Simulation summary

PET-OMat-S (machine-learned potential) predicts that PbHgSSe [Pmm2] has an enthalpy of formation of -0.25 eV/atom.
r2SCAN+D3(BJ) predicts that trigonal ordered SnS$_{1.5}$Se$_{0.5}$ [P3m1] has an enthalpy of formation of -0.55 eV/atom.
PBE+D3(BJ) predicts that trigonal SnTaS$_{2}$Se$_{2}$ [P3m1] has an enthalpy of formation of -0.55 eV/atom.
r²SCAN gives Co2PtCu [Cm] (remark: doubtful: it includes the strain energy of another functional's geometry) an enthalpy of formation of 0.00 eV/atom.
SevenNet-0 (machine-learned potential) predicts that TiMo3S8 [Imm2] (remark: doubtful: it includes the strain energy of another functional's geometry) has an enthalpy of formation of -0.94 eV/atom.
rev-vdW-DF2 predicts that InPN2 [Pmmn] has an enthalpy of formation of 0.27 eV/atom.
LDA predicts that orthorhombic Cd$_{4}$SSe$_{2}$Te [Pmm2] (remark: doubtful: it includes the strain energy of another functional's geometry) has an enthalpy of formation of -0.38 eV/atom.
r2SCAN+D3(BJ) gives trigonal Zn$_{2}$PCl [P3m1] an enthalpy of formation of -0.55 eV/atom.
SCAN gives cubic LiNiAl$_{2}$ [Fm$\bar{3}$m] an enthalpy of formation of -0.53 eV/atom.
GGA-PBE predicts that monoclinic PtCo$_{3}$SiGe$_{3}$ [Pm] has an enthalpy of formation of -0.34 eV/atom.
r²SCAN gives cubic vanadium hemicarbide [Fd$\bar{3}$m] an enthalpy of formation of -0.47 eV/atom. Experiment gives V2C (phase not stated) a formation enthalpy of -147.5 kJ/mol (298 K).
GGA-PBEsol predicts that B1 magnesium monoxide has an enthalpy of formation of -2.82 eV/atom. Measurements on MgO (Fm-3m) find a formation enthalpy of -601.7 kJ/mol (periclase, 298 K, coarse crystals).
GGA-PBE gives orthorhombic ordered Zr$_{0.5}$Ti$_{0.5}$Ge [Pmma] an enthalpy of formation of -0.53 eV/atom.
GGA-PBE predicts that trigonal GaAlNAs [P3m1] has an enthalpy of formation of -0.27 eV/atom.
RPBE predicts that trigonal HfMoSi$_{2}$C$_{4}$ [P3m1] (remark: doubtful: it includes the strain energy of another functional's geometry) has an enthalpy of formation of 0.04 eV/atom.
r2SCAN+rVV10 gives trigonal ZrSi$_{3}$C$_{3}$Sn [P3m1] (remark: doubtful: it includes the strain energy of another functional's geometry) an enthalpy of formation of 0.27 eV/atom.